Computed values

thermal ALD recipe for PtSi (pulse order: PtCl2(CO)2, Si2H6) on PtSi(011) with Si surface termination (b < a < c cell), doses: 10 Pa for 2 s then 100 Pa for 10 s, with 5 s purges; a mean-field microkinetic model on RPBE//rev-vdW-DF2 (worse than guessing on published processes) (remark: this model missed its lab check; growth from the precursor alone may be false; the model has no sink for the precursor's carbon, so any that stays limits growth; some by-products' volatility is assumed; saturation is unsure, as dense layers rebuild the surface; no growth of PtSi; that may be false, as this functional puts deposition too far uphill; not yet steady); net Pt growth per cycle (100 °C) 0.00 atoms/nm²; net Si growth per cycle (100 °C) -0.0079 atoms/nm²